Computed values

We ran DFT (r2SCAN) on Cu2 Ga1 In1 S4 (I4̄2m, tetragonal) and found that its bulk modulus B_0 is 79 GPa.
We ran r²SCAN+U on MgV2O5 (Cmcm) and found that its min ω_opt(Γ) is 99 1/cm.
When Ba2 Bi1 Nb1 O6 (R3̄, rhombohedral) is calculated with DFT (r2SCAN), the calculated density is 7.08 g/cm³, the E_compound − E_competing phases is 22 meV per atom and the cohesive energy (E_coh) is 5.68 eV per atom.
When jarosite-type NaV₃(SO₄)₂(OH)₆ is calculated with r²SCAN+U (remark: the magnetic order is undecided), the site magnetic moment (max.) is 1.56 Bohr magnetons, the μ_0M_s is 0.27 T and the FM stabilisation energy against the most favourable competing order is 0.0 meV per magnetic atom.
We ran r²SCAN+D4 on S1 Se1 Si1 (P2₁/c, monoclinic) and found that its mean atomic volume is 25.3 Å³/atom.
When Mo1 O3 Y1 (Pnma, orthorhombic) is calculated with r²SCAN+U+rVV10, the mean atomic volume is 12.3 Å³/atom.
We ran hybrid DFT (HSE06) on LaPtI (P-3m1) and found that its calculated bandgap energy is 1.42 eV.
When Bi2 Fe1 Na1 O6 (R3, rhombohedral) (temperature: 300) is calculated with hybrid DFT (HSE06) (remark: without scattering by spins), the lattice thermal conductivity (LTC) along the highest-LTC direction, HSE06-BTE, 300 K is 2.74 W/m·K, the HSE06-BTE average κ_lat at room temperature with no isotope scattering is 2.67 W/m·K, the phonon thermal conductivity along a at room temperature from the BTE with HSE06 force constants is 2.74 W/m·K, the HSE06 phonon thermal conductivity in the b direction at room temperature from Boltzmann transport theory is 2.74 W/m·K and the κ_L along c at room temperature (HSE06, phonon BTE) is 2.52 W/m·K.